r²SCAN gives monoclinic Ga2 O7 Si1 Sr2 [P21, monoclinic] a maximum thickness-shear electromechanical coupling coefficient k² of 0.8 %, a maximum e31,f of 0.23 C m⁻² and a highest piezoelectric harvester figure of merit of 0.63 GPa.

r2SCAN+rVV10 and r2SCAN predicts that rhombohedral Al1 Cd1 S1 Sb1 [R3m, rhombohedral] has a maximum thickness-shear electromechanical coupling coefficient k² of 0.4 %, a maximum e31,f of 0.17 C m⁻² and a highest piezoelectric harvester figure of merit of 0.3 GPa.

r2SCAN+rVV10 and r2SCAN predicts that cubic Al1 As8 In7 [F-43m, cubic] has a maximum thickness-shear electromechanical coupling coefficient k² of 0.1 %, a maximum e31,f of 0.07 C m⁻² and a highest piezoelectric harvester figure of merit of 0 GPa.

r2SCAN+rVV10 and r2SCAN predicts that rhombohedral Cd4 Mg1 S5 [R3m, rhombohedral] has a maximum thickness-shear electromechanical coupling coefficient k² of 5.9 %, a maximum e31,f of 0.39 C m⁻² and a highest piezoelectric harvester figure of merit of 2.0 GPa.